First-principles data

When the (001) surface of Nb2W in I4/mmm (9.7 Å film) is calculated with r2SCAN+SOC, the E<sub>vac</sub> − E<sub>F</sub> is 3.83 eV. We ran LDA on an isolated sheet of monoclinic ordered In<sub>0.75</sub>Ga<sub>0.25</sub>Se<sub>0.75</sub>S<sub>0.25</sub> in Pm, monoclinic (1-layer) and found that its harmonic average of the effective mass of holes over crystal directions is 3.600 m_e. We ran HSE06 on orthorhombic Ag1 Au2 In2(010) surface in Pmmn, orthorhombic (film thickness 9.3 Å) (remark: doubtful) and found that its E<sub>vac</sub> − E<sub>F</sub> is 4.25 eV. We ran PBEsol on a neutral vacant barium site (Va<sub>Ba</sub>) in cubic Ba3 Co4 Ge4 in I-43m, cubic (33-site supercell, all Δμ = 0 relative to the elemental phases) and found that its formation energy is 2.22 eV. We ran HISS on the (100) surface of MgLaRhSi2 in I-4m2 (10.3 Å film) and found that its calculated electronic band gap is 0.00 eV. We ran r2SCAN on the (10-10) surface of Sc3Pd2In3 in P-62m (19.2 Å film) and found that its surface formation energy is 1.52 J m⁻². We ran r2SCAN+D3(BJ) on hexagonal Al5 V1(10-10) surface in P6<sub>3</sub>22, hexagonal (film thickness 8.4 Å) and found that its DOS within ~0.2 eV of E<sub>F</sub> is 0.476 states/eV per atom, its spin polarisation of the electronic states near the Fermi level is -8.69 % and its largest local spin magnetic moment μ<sub>spin</sub> is 2.502 Bohr magnetons. We ran BEEF-vdW on cubic In1 Ni1 Ru1 Zr1 in F-43m, cubic and found that its DOS within ~0.2 eV of E<sub>F</sub> is 0.752 states/eV per atom and its Fermi velocity averaged over the Fermi surface is 3.593 10⁵ m/s.